First-principles data

Formula	Space group	System	Functional	Remark	Result
Cu	Fm-3m, cubic	S trapped at a vacancy, S coordinated by 12 Cu	r2SCAN	-	Bader charge of S -0.73 e; Bader volume of S 15.4 Å³
alpha-quartz SiO2	P3221	S on O's site next to S on O's site, charge +2, atom: S with 1 S at 2.13 Å and 2 Si at 2.21 to 2.32 Å, part of the defect	r2SCAN	-	Bader charge of S (ground state) -0.69 e
InAs (indium arsenide)	F-43m, cubic	S on As's site at the coherent twin boundary on (111), rotational twin, defect charge q = +1	r2SCAN	-	Bader charge of S (on the site nearest the fault plane) -1.00 e; distance from S to its nearest atom (on the site nearest the fault plane) 2.68 Å; Bader charge of S (far from the fault) -1.00 e; distance from S to its nearest atom (far from the fault) 2.681 Å
wurtzite ZnO	P63mc	Na on Zn's site next to S on O's site, charge +3, atom: S with 2 O at 1.63 Å, 1 Zn at 2.38 Å and 1 Na at 2.65 Å, part of the defect	r2SCAN	-	Bader charge of S (ground state) 1.08 e
W	Im-3m, cubic	S on W's site at the top of the slip by 1/2[11-1] on (112)	r2SCAN	-	Bader charge of S (on the site nearest the fault plane) -1.08 e; distance from S to its nearest atom (on the site nearest the fault plane) 2.428 Å; Bader charge of S (far from the fault) -0.97 e; distance from S to its nearest atom (far from the fault) 2.439 Å; relaxation volume (far from the fault) -1.6 Å³
alpha-Ge	-	interstitial H atom complexed with substitutional S, at the measured lattice, charge +1, atom: S with 3 Ge at 2.39 Å, part of the defect	r2SCAN	-	Bader charge of S (ground state) -0.79 e
SiC	F-43m	S on Si's site at the extrinsic stacking fault on (111), charge 0	r2SCAN	-	Bader charge of S (on the site nearest the fault plane) 0.27 e; distance from S to its nearest atom (on the site nearest the fault plane) 1.81 Å; Bader charge of S (far from the fault) 0.13 e; distance from S to its nearest atom (far from the fault) 1.801 Å; relaxation volume (far from the fault) 1.7 Å³
alpha-GaN	-	vacancy on the Ga sublattice complexed with a S atom occupying a N lattice site, charge -2, atom: S with 3 Ga at 2.24 to 2.25 Å, part of the defect	r2SCAN	-	Bader charge of S (ground state) -0.89 e
pristine Ru(0001)	-	S atom (in CH3S; bonded to C, and to 3 Ru of the surface) of reacted MeSH (split into CH3S (on Ru) and H (on Ru)), at a coverage of 0.99/nm²	r2SCAN on r2SCAN+rVV10 geometries	other products may be lower	Bader charge of S (ground state) -0.31 e; Bader charge of S (with the core hole, counting its charge) -0.35 e; adsorbate's gain of Bader electrons with the core hole (which overstates the charge transfer) 0.90
amorphous HfO2 with 6.7 OH per nm²	-	S atom (bonded to H and C, and to Hf of the surface) of intact adsorbed PhSH, coverage 0.84 per nm²	r2SCAN on r2SCAN+rVV10 geometries	one small patch, and a learned potential made the glass	Bader charge of S (ground state) 0.06 e; Bader charge of S (with the core hole, counting its charge) -0.02 e; adsorbate's gain of Bader electrons with the core hole (which overstates the charge transfer) 0.15
bare Si(100) p(2×2) surface with tilted dimers	-	S atom (bonded to 2 H, and to Si of the surface) of intact adsorbed H2S, at a coverage of 0.85/nm²	r2SCAN on r2SCAN+rVV10 geometries	at best metastable, as a reacted form is lower	Bader charge of S (ground state) -0.15 e; Bader charge of S (with the core hole, counting its charge) -0.20 e; adsorbate's gain of Bader electrons with the core hole (which overstates the charge transfer) 0.53
pristine Al(111)	-	S atom (bonded to H and C, and to Al of the surface) of intact adsorbed EtSH, at a coverage of 0.91/nm²	r2SCAN on r2SCAN+rVV10 geometries	-	Bader charge of S (ground state) -0.16 e; Bader charge of S (with the core hole, counting its charge) -0.24 e; adsorbate's gain of Bader electrons with the core hole (which overstates the charge transfer) 0.63
hydroxylated bixbyite In2O3(111) surface with 3.4 bridging OH groups per nm²	-	S atom (in C2H5S; bonded to C, and to In of the surface; accepting 2 H bonds from O) of reacted EtSH (split into C2H5S (on In) and H (on O)), at a coverage of 0.56/nm²	r2SCAN on r2SCAN+rVV10 geometries	other products may be lower	Bader charge of S (ground state) -0.55 e; Bader charge of S (with the core hole, counting its charge) -0.30 e; adsorbate's gain of Bader electrons with the core hole (which overstates the charge transfer) 0.35
2H-WS2	-	interstitial H atom complexed with a Cl atom occupying a S lattice site, 2H structure, lattice parameters fixed at measured values, net charge 0	r2SCAN	-	Bader charge of S (mean over 2 atoms 3.6 Å from the defect's centre) -0.68 e; Bader charge of W (mean over 2 atoms 3.9 Å from the defect's centre) 1.35 e; Bader charge of S (mean over 2 atoms 4.5 Å from the defect's centre) -0.69 e; Bader charge of S (one atom 4.6 Å from the defect's centre) -0.66 e; Bader charge of W (mean over 2 atoms 4.9 Å from the defect's centre) 1.34 e
pristine Rh(111)	-	S atom (bonded to 3 Rh of the surface) of reacted H2S (split into S (on Rh) and 2 × H (on Rh)), at a coverage of 1.01/nm²	r2SCAN on r2SCAN+rVV10 geometries	other products may be lower	Bader charge of S (ground state) -0.22 e; Bader charge of S (with the core hole, counting its charge) -0.31 e; adsorbate's gain of Bader electrons with the core hole (which overstates the charge transfer) 1.09
2H-MoS2	-	interstitial H atom complexed with a Cl atom occupying a S lattice site, 2H polytype, at the measured lattice, charge 0, atom: S with 3 Mo at 2.38 to 2.42 Å, 3.7 Å from the defect	r2SCAN	-	Bader charge of S (ground state) -0.64 e; change in the Bader charge of S (from the perfect crystal) -0.02 e
clean AlN(10-10) surface	-	S atom (in C2H5S; bonded to C, and to 2 Al of the surface) of reacted EtSH (split into C2H5S (on Al) and H (on N)), at a coverage of 1.08/nm²	r2SCAN on r2SCAN+rVV10 geometries	other products may be lower	Bader charge of S (ground state) -0.86 e; Bader charge of S (with the core hole, counting its charge) -0.50 e; adsorbate's gain of Bader electrons with the core hole (which overstates the charge transfer) 0.24
clean NiSi(010) slab (Miller indices referred to the Pnma cell with b shortest)	-	S atom (bonded to H and C, and to Ni of the surface) of intact adsorbed MeSH, at a coverage of 0.89/nm²	r2SCAN on r2SCAN+rVV10 geometries	the thin slab distorts; the surface is metastable, as it has a lower form; at best metastable, as a reacted form is lower	Bader charge of S (ground state) 0.07 e; Bader charge of S (with the core hole, counting its charge) -0.09 e; adsorbate's gain of Bader electrons with the core hole (which overstates the charge transfer) 0.57
bare Ir(111)	-	S atom (in F3S; bonded to 3 F, and to Ir of the surface) of reacted SF6 (split into F3S (on Ir) and 3 × F (on Ir)), coverage 0.98 per nm²	r2SCAN on r2SCAN+rVV10 geometries	other products may be lower	Bader charge of S (ground state) 2.37 e; Bader charge of S (with the core hole, counting its charge) 1.68 e; adsorbate's gain of Bader electrons with the core hole (which overstates the charge transfer) 1.09
Os	P6_3/mmc, hexagonal	S on Os's site at the I2 stacking fault on (0001)	r2SCAN	-	Bader charge of S (on the site nearest the fault plane) -0.43 e; distance from S to its nearest atom (on the site nearest the fault plane) 2.335 Å; Bader charge of S (far from the fault) -0.41 e; distance from S to its nearest atom (far from the fault) 2.307 Å; relaxation volume (far from the fault) 2.5 Å³
pristine Mo(110)	-	S atom (bonded to 4 Mo of the surface) of reacted COS (split into CO (on Mo) and S (on Mo)), at a coverage of 0.89/nm²	r2SCAN on r2SCAN+rVV10 geometries	other products may be lower	Bader charge of S (ground state) -0.88 e; Bader charge of S (with the core hole, counting its charge) -0.66 e; adsorbate's gain of Bader electrons with the core hole (which overstates the charge transfer) 0.80
Ni-Al compound NiAl	Pm-3m, cubic	interstitial S atom, a further low-energy position, S adjacent to 4 Ni and 2 Al, 1.51 Å off the closest undisplaced Al site	r2SCAN	-	Bader charge of S -1.47 e; Bader volume of S 15.9 Å³
CoSi2(111) (bare, Si-Co-Si termination)	-	S atom (bonded to H and C, and to Co of the surface) of intact adsorbed EtSH, at a coverage of 0.91/nm²	r2SCAN on r2SCAN+rVV10 geometries	-	Bader charge of S (ground state) 0.02 e; Bader charge of S (with the core hole, counting its charge) -0.15 e; adsorbate's gain of Bader electrons with the core hole (which overstates the charge transfer) 0.66
zinc-blende ZnS(110), with one H2S for each top Zn, a third of them split into SH and H	-	surface S atom (bonded to H and Zn, and to Hf of the adsorbate; 0.3 Å below the adsorbate-free surface's top heavy atom; one of 2 alike) beside the adsorbed product of the step S-H* + HfCl4 → S-HfCl3* + HCl, at a coverage of 0.82/nm²	r2SCAN on r2SCAN+rVV10 geometries	the surface is metastable, as it has a lower form; the product may have lower forms	Bader charge of S (ground state) -0.53 e; Bader charge of S (with the core hole, counting its charge) -0.36 e; range of the initial-state S 2p3/2 shifts over the like atoms (highest less lowest) 0.12 eV